First-principles data

SnGeSi (C2/m), -0.5% isotropic strain within the (001) plane by PBEsol+SOC -> density of states within about 0.2 eV of the Fermi level 0.098 states/eV per atom
intermetallic TaNbRu2 (P4/mmm), +1.6% isotropic strain within the (001) plane by TPSS -> density of states within about 0.2 eV of the Fermi level 0.900 states/eV per atom, mean Fermi velocity 3.693 10⁵ m/s
GeSiCSn (Cm), +3% isotropic strain within the (001) plane by LAK -> density of states within about 0.2 eV of the Fermi level 0.037 states/eV per atom
tantalum vanadium carbide (Ta2VC3) (Immm), +1.2% isotropic strain within the (100) plane by rVV10 -> density of states within about 0.2 eV of the Fermi level 0.443 states/eV per atom